With PBEsol on HSE06 geometries, we obtain for the (Zn_Ga–Zn_Ga) defect complex in GaInO4Zn (P2/m, monoclinic) (Ga and Zn ordered in rows, charge +1, spin 3/2, about Cs symmetry, nucleus: O with 2 Ga at 1.91 to 2.15 Å and 2 Zn at 1.98 to 2.01 Å, 4.32 Å from the atom with the most spin, mean of 2 alike) (remark: a mean over unlike nuclei or directions) an isotropic hyperfine interaction with the oxygen-17 nucleus of -0.93 MHz, an axial component of the ¹⁷O hyperfine tensor, (A∥ − A_iso)/2 of -2.08 MHz and a net spin within the atom's Voronoi cell of 0.041 electrons.